We ran r2SCAN+U on V2O3F3 [P1] and found that its CBM effective mass is 4.20 m_e. We ran r²SCAN on Mg16Al13 [R3m] and found that its Al–Al nearest-neighbor distance is 2.67 Å, its shortest Mg–Al distance is 2.86 Å and its Mg–Mg nearest-neighbor distance is 3.01 Å. We ran r2SCAN+rVV10 on Cs3InBi2 [Ibam] and found that its second-order elastic constant C44 is 3.7 GPa, its second-order elastic constant C55 is 8.2 GPa and its second-order elastic constant C66 is 4.9 GPa. We ran r2SCAN+rVV10 on Tl3TbBi2Se6 [C2/m] (remark: 4f levels left out) and found that its calculated band gap is 1.0 eV.